Simulation summary

Calculations on the F_O–Ti_Hf pair in ordered Hf0.5Zr0.5O2 (Pc) (polar orthorhombic phase, Hf and Zr in alternate (001) planes, charge +1, on the O site with 2 Hf at 2.04 to 2.13 Å and 1 Zr at 2.17 Å, atom: Hf with 6 O at 2.09 to 2.21 Å and 1 F at 2.11 Å, 2.1 Å from the defect) with r²SCAN ΔSCF (remark: such values missed their lab check, which had only other elements; the frozen core may make Hf's shifts 10 to 20% too large) yield a core-level Hf 4f binding-energy shift (relative to the perfect crystal) of 0.39 eV, an initial-state part of the Hf 4f shift (relative to the perfect crystal) of 0.35 eV and a final-state (screening) part of the Hf 4f shift (relative to the perfect crystal) of 0.04 eV.
Calculations on V_As near the Al2O3/As-terminated In0.5Ga0.5As(001) interface (1.1 Å into the In0.5Ga0.5As from interface 1, the upper As-terminated (001) face of In0.5Ga0.5As against Al2O3, at a site bonded to 1 Al + 1 Ga + 1 In) with DFT-HSE06 (remark: one site in one model) yield a net spin moment (charge state +3) of 0.00 μB and a shortest distance across the vacancy, Ga-In (charge state +3) of 5.07 Å.
Calculations on an interstitial N2 in amorphous InGaZnO_x (In:Ga:Zn = 1:4:1) (sites beside voids, averaged) with HISS + transition-state theory with r²SCAN prefactors (remark: a learned potential made the glass; not checked against measurements; a lower hop is often missed; one hop doesn't show how mobile it is) yield a log10 of the lowest-barrier hop's rate per second (charge 0, N2 moves to another place, at 100 °C) of -14.2, a log10 of the lowest-barrier hop's rate per second (charge 0, N2 moves to another place, at 250 °C) of -6.5 and a log10 of the lowest-barrier hop's rate per second (charge 0, N2 moves to another place, at 400 °C) of -2.3.
Calculations on Si3H8* → SiH3SiH2SiH2* + H* over Ni/Si-terminated NiSi(111) carrying 1.9 dmap/nm² (1.54 nm² cell, dmap: 1-dimethylamino-2-propoxide) with RPBE//rev-vdW-DF2 (remark: an adsorbed state may be short-lived; it may split as it lands; the layer has a lower arrangement that the search missed; getting through the layer probably has a higher barrier; no saddle, as the path falls straight to the products; the reactant is unbound in this method, so this means little) yield an energy of the proposed path's top above the adsorbed reactant of 0.36 eV.
With DFT-PBEsol, we obtain for the band of the symmetric N-H stretch of NH2 bonded to Hf (3 modes per cell) at the reacting site after the step N-HfCl(NH2)2* + NH3 → N-Hf(NH2)3* + HCl (earlier: HfCl4 binds at N-H and loses Cl as HCl, then NH3 replaces the grafted group's Cl with NH2, releasing HCl (twice)) on β-Si3N4(0001) with NH2 and NH coverages of 6.0 and 6.0 nm⁻² (A_cell = 1.5 nm²) (remark: not checked against measurements; the product may have lower forms; rough, from few k-points) an infrared intensity (per cell, summed over both in-plane directions) of 3.9 km/mol.
Calculations on an F atom (bonded to Ta; F-Ta 1.88 Å; one of 4 alike) of intact adsorbed TaF5 on hydrogen-terminated silicon (111) with one hydrogen atom on each outermost silicon atom (surface coverage 0.87 nm⁻²) with PBEsol ΔSCF on r²SCAN+rVV10 geometries (remark: not checked against measurements) yield a core-level F 1s binding-energy shift (relative to F bonded to Ta in gaseous TaF5, a mean over 5 such atoms) of -2.62 eV.
Calculations on an O atom (bonded to 2 Ga and 1 Zn; 3.90 Å from the defect) at an O vacancy holding one H (charge -1; as H on metal; the missing O was bonded to 1 Ga and 2 Zn; nearest metals Zn at 1.3 Å, Zn at 2.0 Å, Ga at 2.7 Å, Ga at 3.2 Å and Ga at 3.4 Å) in amorphous Ga-Zn oxide (Ga:Zn = 1:2) with HSE06 on r²SCAN geometries (remark: such values missed their lab check; a learned potential made the glass; metals trap two of the electrons, and in HSE06 such forms are almost never as stable as charge +1) yield a quadrupole coupling C_Q of ¹⁷O of 5.36 MHz.
Calculations on gaseous Ge(CH2Ph)Cl3 (name: (benzyl)trichlorogermane) with binary-encounter-Bethe (BEB) theory on G0W0 levels//ωB97X-D3(BJ) (remark: this method missed its lab check) yield a peak total electron-impact ionization cross section of 29.6 Å².
Calculations on the product complex of the gas-phase ligand exchange MoCl5 + In(CH3)3 → Mo(CH3)Cl4 + In(CH3)2Cl (doublet) with PW6B95-D3(BJ)//ωB97X-D3(BJ) (remark: not checked against measurements) yield an enthalpy at 298 K relative to the separated reactants of -160.2 kJ/mol.
With RPBE on r²SCAN geometries, we obtain for the recoil ejection of HfCl4 from the surface of initially bare amorphous HfO2, then modified (O replaced by 2 Cl: 5.0 per nm²) (kick along the outward normal to the group HfCl4 as a whole with ligands that it shared with its neighbours, which has 1 Hf-O, 1 Hf-Cl and 1 Cl-Hf bonds to the surface and whose Hf lies 1.94 Å below the highest atom, 1.19 nm² cell at 0 K) (remark: not checked against measurements; a learned potential made the glass) a frozen-atom removal energy (to take neutral HfCl4 far away with every atom frozen) of 2.38 eV.
Calculations on an Ni atom dissolved interstitially in amorphous Hf2Si2O5N2 (q = +1, mean over supercells) with DFT-r2SCAN (remark: a learned potential made the glass) yield a Bader charge of Ni (at the transition state of migration) of 0.64 e, a net spin moment (at the transition state of migration) of 1 μB, a distance from Ni to its nearest atom (at the transition state of migration) of 1.90 Å and a strain energy of the glass (at the transition state of migration) of 1.16 eV.
Calculations on one rhodium atom incorporated on the silicon sublattice of TiSi at 0.7 Å below the Si/Ti-terminated (210) face (a > c > b) with RPBE on rescaled rev-vdW-DF2 geometries (remark: the same calculation in rev-vdW-DF2 missed its lab check on pure metals) yield a substitution energy (Rh taken from solid Rh, Si returned to solid Si) of 0.64 eV and a segregation energy (from the like site 5.0 Å deep, negative if this site is favored) of -0.21 eV.
Calculations on the Be_B–C_B pair in zinc blende BN (most stable geometry for each charge state) with DFT-HSE06 (remark: the pair may not be bound; not checked against measurements) yield a transition level above valence band (0/-2) of 5.75 eV, a pressure coefficient of the transition level's height above the valence band (0/-2) of 17 meV/GPa and a pressure coefficient of the transition level's depth below the conduction band (0/-2) of -14 meV/GPa.
Calculations on the reaction Rh(hfac)(CO)2* → Rh(CO)2* + hfac* on Rh(111) precovered with 15.9 Zn per nm² (1.57 nm² cell, hfac: hexafluoroacetylacetonate) with harmonic transition-state theory on r²SCAN+rVV10//rev-vdW-DF2 (remark: the same calculation in rev-vdW-DF2 missed its lab check on clean surfaces' barriers; the slab's lower magnetic state isn't used; may be too fast, as any rise to the separated fragments isn't counted) yield a log10 of the forward rate constant in s⁻¹ (200 °C) of 9.8, a log10 of the forward rate constant in s⁻¹ (300 °C) of 10.5, a log10 of the forward rate constant in s⁻¹ (400 °C) of 11.0 and a log10 of the reaction probability per collision from the gas (300 °C) of 0.0.
Calculations on the reaction Ti(N(CH3)2)2Cl2* → Ti(CH3NCH2)(N(CH3)2)Cl2* + H* on Si/Ti-terminated C54-TiSi2(131) (axes a < b < c) with harmonic transition-state theory on RPBE//rev-vdW-DF2 (remark: the barrier may be too low, as DFT didn't follow the whole path; it probably has a faster way to split) yield a log10 of the forward rate constant in s⁻¹ (200 °C) of 4.7, a log10 of the forward rate constant in s⁻¹ (300 °C) of 6.3, a log10 of the forward rate constant in s⁻¹ (400 °C) of 7.4, a log10 of the backward rate constant in s⁻¹ (300 °C, per site at unit coverages) of 5.5 and a log10 of the reaction probability per collision from the gas (300 °C) of -7.8.
With BEEF-vdW on rev-vdW-DF2 geometries, we obtain for an ordered monolayer of the alkyne C6H10 (R-C≡CH → RCC* + ½ H2, R = butyl) on bare (110)-oriented RuAl surface (remark: not checked against measurements; r2SCAN+rVV10's magnetism here may be an artefact; a small difference, which magnifies errors) a reaction energy per added molecule (on going from 3.19 to 3.99 per nm², negative if favourable) of -2.9 eV and a reaction energy per added molecule (on going from 3.99 to 5.32 per nm², negative if favourable) of -1.4 eV.
Calculations on the Mn_Ga defect in wurtzite GaN (charge +1, spin 3/2, about Cs symmetry, nucleus: Ga with 4 N at 1.93 to 2.01 Å, 3.21 Å from the atom with the most spin) with DD-PBE0 on HSE06 geometries (remark: the isotropic part lacks core polarization) yield an isotropic ⁶⁹Ga hyperfine coupling a of 17.3 MHz and an axial ⁶⁹Ga hyperfine coupling b (A∥ = a + 2b) of 1.16 MHz.
Calculations on the band of the Hf-O stretch of O bonded to Hf and Zr (one mode per cell) at the reacting site before the step O-HfCl3* + H2O → O-HfCl2(OH)* + HCl (earlier: HfCl4 binds at O-H and loses Cl as HCl) on hydroxylated monoclinic ZrO2(-111) (bridging OH density 4.5 nm⁻²) (A_cell = 1.3 nm²) with r²SCAN+rVV10 (remark: not checked against measurements) yield an infrared intensity (per cell, field normal to the surface) of 53 km/mol.
Calculations on HF-assisted peracetic acid oxidation of the Si–H bond in Si(SiH3)(OH)2-H in water (Si cluster model) (multi-step oxidation pathway, 3 extra explicit waters, 1 mol L⁻¹ pre-associated etchant) with PBE0-D3(BJ)/SMD//B3LYP-D4 (remark: this method missed its lab check; the change with temperature is unreliable) yield a log10 of the Eyring rate per bond in s⁻¹ (80 °C, 1 mol/L of preassociated etchant) of -0.8.
Calculations on an In atom (bonded to 5 O; 2.91 Å from the defect) at an O vacancy (charge +2; the missing O was bonded to 3 Ga; nearest metals Ga at 1.6 Å, Ga at 2.0 Å, Ga at 2.1 Å, In at 2.9 Å and Ga at 3.6 Å) in amorphous In-Ga-O with In:Ga = 1:5 with HSE06 on r²SCAN geometries (remark: such values missed their lab check, which had only other elements; a learned potential made the glass) yield a quadrupole coupling C_Q of ¹¹⁵In of 265 MHz.
Calculations on the V_Sc defect in cubic Sc2O3 (at the Sc site with 6 O neighbors (average distance 2.12 Å), spin moment 0 μB in the -1 charge state and 1 μB in the -2 charge state, with the -2 charge state in a metastable structure) with DFT-HSE06 (remark: one charge is never the lowest (negative U); a lower electronic state was found; such values missed their lab check) yield a relaxation energy (charge -1, from the geometry of charge -2) of 2.57 eV and a relaxation energy (charge -2, from the geometry of charge -1) of 3.95 eV.
With r²SCAN-D4//ωB97X-D3(BJ), we obtain for the gas-phase ligand exchange Sc(Me-amd)Cp2 + SiH3N(CH3)2 → Sc(N(CH3)2)Cp2 + SiH3N(C(CH3)(NCH3))(CH3) (Me-amd: N,N'-dimethylacetamidinate) (remark: not checked against measurements) a transition-state enthalpy at 298 K (relative to the separated reactants, singlet path, step 1 of 2) of 41.8 kJ/mol.
Calculations on wurtzite ZnS alloyed with Ca at 25% of the cation sites (cell and ions relaxed to zero stress, single Zn36Ca12S48 SQS cell) with DFT (LDA) (remark: not checked against measurements) yield a static permittivity perpendicular to c (at fixed strain) of 9.47, a static permittivity along c (at fixed strain) of 11.01, an optical permittivity perpendicular to c of 5.76 and an optical permittivity along c of 5.89.
Calculations on a Zn atom (bonded to 4 O; 3.12 Å from the defect) at an O vacancy holding two H (charge 0; as two H on metals; the missing O was bonded to 1 In and 2 Ga; nearest metals Ga at 2.1 Å, In at 2.1 Å, Ga at 2.4 Å, Ga at 3.2 Å and In at 3.7 Å) in amorphous phase of In-Ga-Zn-O with 3:2:1 cation stoichiometry with LAK on r²SCAN geometries (remark: such values missed their lab check; a learned potential made the glass) yield a quadrupole coupling C_Q of ⁶⁷Zn of 17.3 MHz.